First-principles data

- Ru-Rh compound Ru2Rh (space group C2/m): r2SCAN meta-GGA resistivity times mean free path along worst axis 8.00 ×10⁻¹⁶ Ω m²
- AgMnSnSe4 (space group Imma): r2SCAN meta-GGA resistivity times mean free path along worst axis 65.5 ×10⁻¹⁶ Ω m², spin polarisation of current 70 %
- Chevrel-phase PbMo6Se8: r2SCAN meta-GGA resistivity times mean free path along worst axis 69.6 ×10⁻¹⁶ Ω m²
- La-Au-In compound La3Au3In8 (space group C2/m): r2SCAN meta-GGA resistivity times mean free path along worst axis 45.8 ×10⁻¹⁶ Ω m²
- La-Au-Ga compound La2AuGa3 (space group Fmmm): r2SCAN meta-GGA resistivity times mean free path along worst axis 32.8 ×10⁻¹⁶ Ω m²
- La-Pd-Au-Ga compound La2PdAu4Ga3 (space group P-4m2): r2SCAN meta-GGA resistivity times mean free path along worst axis 26.8 ×10⁻¹⁶ Ω m²
- LaScS2 (lanthanum scandium sulfide) (space group R3m): r2SCAN meta-GGA resistivity times mean free path along worst axis 56.5 ×10⁻¹⁶ Ω m²
- FeCo2Ge2 (iron cobalt germanide) (space group Pmma): r2SCAN meta-GGA resistivity times mean free path along worst axis 23.7 ×10⁻¹⁶ Ω m², spin polarisation of current 24 %